Calculated properties

bare (110) face of tungsten, MoOF4 adsorbed on a full inhibitor layer of acetic acid (bound by AcOH → C2H3O2* + ½ H2; 7.4 per nm²), less one molecule per cell,, surface cell area 1.48 nm² by transition-state theory on rev-vdW-DF2//r2SCAN+rVV10 (remark: not checked against measurements; the inhibitors move aside, over an unknown barrier; with estimated vibrations) → Arrhenius desorption activation energy of the intact molecule at 400 °C 0.94 eV, log10(k<sub>des</sub>/s⁻¹) for molecular desorption at 250 °C 9.4, log10(k<sub>des</sub>/s⁻¹) for molecular desorption at 400 °C 11.5, log10(k<sub>des</sub>/s⁻¹) for molecular desorption at 550 °C 12.7
MoHF<sub>4</sub>* + H* -> MoF<sub>4</sub>* + H<sub>2</sub>* on Mo (110) by harmonic transition-state theory on optB88-vdW//rev-vdW-DF2 (remark: the same calculation in rev-vdW-DF2 missed its lab check on barriers; only an estimate, as no saddle converged) → log10 of the forward reaction rate per site in s⁻¹ at unit coverages and 200 °C -6.8, log10 of the forward reaction rate per site in s⁻¹ at unit coverages and 300 °C -3.4, log10 of the forward reaction rate per site in s⁻¹ at unit coverages and 400 °C -1.1, base-10 logarithm of the per-site reverse rate constant in s⁻¹ at 300 °C and unit coverages 0.0
gaseous GeF4(thf), name: tetrafluoro(tetrahydrofuran)germanium by ωB97M-V//ωB97X-D3(BJ) → energy change of the cation on relaxation from the neutral geometry (cation consists of weakly bound fragments) -1.49 eV
CuAl<sub>2</sub> in I4/mcm, tetragonal, free-standing 1.98 nm thick (110) film, slab of 19 atomic layers cleaved to leave Al 0.77 Å above the underlying Cu plane on each face by PBEsol on rescaled r2SCAN geometries (remark: not checked against measurements) → energy per atom relative to the bulk crystal at 0 K (excess atoms referenced to Cu metal) 0.105 eV atom⁻¹, 0 K surface excess energy per nominal area with a metallic Cu reservoir for off-stoichiometric atoms 1.15 J/m^2
4H-SiC in P63mc, vacancy of C next to a vacancy of Si, 4H polytype, charge -3, spin 1/2, on the hexagonal site of C and the quasi-cubic site of Si, about Cs symmetry, nucleus: Si with 3 C at 1.90 to 1.95 Å, 3.06 Å from the atom with the most spin, mean of 2 alike by HSE06 (remark: the isotropic part lacks core polarization) → A<sub>iso</sub>(²⁹Si) -60.3 MHz, axial component b of the ²⁹Si hyperfine tensor (A∥ = a + 2b) -9.76 MHz
amorphous Ta2O5 with 4.7 OH per nm², HfCl4 adsorbed on a full inhibitor layer of (dimethylamino)trimethylsilane (bound by SiMe3(NMe2) + H* → SiC3H9* + C2H7N; 3.9 per nm²), less one molecule per cell,, 1.27 nm² cell by optB88-vdW//r2SCAN+rVV10 (remark: not checked against measurements; one patch of a glass that a learned potential made; the slab has a lower form) → ΔE<sub>ads</sub> for the molecularly adsorbed state (negative = stable) -0.83 eV
HfCuSi<sub>2</sub> in P4/nmm, tetragonal, r2SCAN-relaxed structure by HSE06 → (ρ₀λ)_a, constant mean free path 12.7 ×10⁻¹⁶ Ω m², ρ₀λ product along c (constant mean free path approximation) 20.9 ×10⁻¹⁶ Ω m², ρ<sub>0λ</sub> from the directionally averaged conductivity in the constant-mean-free-path approximation 14.6 ×10⁻¹⁶ Ω m²
β-Ga2O3 (C2/m) with Zr on 1.67% of the Ga sites (6.3×10²⁰ cm⁻³), periodic array of neutral dopants, site beside 6 O, at the undoped r2SCAN lattice, no spin-orbit coupling by TASK on r2SCAN geometries (remark: not checked against measurements) → energy shift of the top of the valence band on doping, with the cores of the host atoms lined up -0.028 eV, spectral weight retained by the valence band edge 97 %, Zr-projected weight of the valence-band edge 0.0 %, energy shift of the bottom of the conduction band on doping, with the cores of the host atoms lined up 0.008 eV, retained spectral weight at the conduction band minimum (CBM) 98 %, atom-projected weight of Zr at the conduction band edge E<sub>C</sub> 0.3 %